DFT results

triply charged cation [CeBr(H2O)8]³⁺ in water, tricapped trigonal prismatic, singlet | B3LYP-D4/C-PCM with 12 explicit outer waters | mean Ce–Br bond distance 2.883 Å | Ce–water bond distance (avg.) 2.475 Å | number of H-bonds donated to outer-shell waters 12 | number of solute–outer water hydrogen bonds with the solute as acceptor 2